Simulation summary

[HSE06+D3(BJ)] CSe2Ta2 in R-3m, no. 166: cell volume per atom = 16 Å³/atom
[LDA (VWN)] Y2CoPdC in P4/mmm: N(E) within ~0.2 eV of EF = 0.480 states/eV per atom
[DFT-HSE06] HfSi6TiW in P2, no. 3: N(E) within ~0.2 eV of EF = 0.198 states/eV per atom
[DFT (LDA)] GeS4Tl2Zn in I-42m, no. 121: C13 = 22.99 GPa, C33 = 121.1 GPa, C44 = 12.10 GPa, Poisson's ratio (Voigt–Reuss–Hill average) = 0.322, longitudinal wave velocity of the polycrystalline aggregate = 3.208 km s⁻¹, aggregate shear-wave velocity VS = 1.643 km s⁻¹
[DFT-PBEsol] ZnCd3Te4 in Amm2: calculated direct band gap = 0.660 eV
[WC] LuAuF6 in R-3 (remark: doubtful: it relaxed to a cell whose proportions differ from the given one's by over 8%): softest optical mode frequency at q = 0 (negative if unstable) = 54.54 cm-1
[DFT-r2SCAN] CoLaMnP2 in I-4m2, no. 119 (remark: without LO-TO splitting): ω_max(Γ) = 434 cm-1
[r²SCAN+D3(BJ)-ATM] AsKO5Zr in C2/c, no. 15: relative permittivity εr (electronic contribution, averaged over directions) = 3.376, directionally averaged long-wavelength refractive index = 1.837
[DFT-PBEsol] Ge5N8Sn in Pm, no. 6: B0 = 144 GPa
[r²SCAN+rVV10] MoRu2Si in P4/mmm: N(E) within ~0.2 eV of EF = 0.544 states/eV per atom, Fermi velocity averaged over the Fermi surface = 5.496 10⁵ m/s
[DFT (LDA)] HfI6V in C2/m, no. 12: largest local spin magnetic moment μ_spin = 2.685 μB
[DFT-PBEsol] MgSi in Pnma, no. 62: cell volume per atom = 19 Å³/atom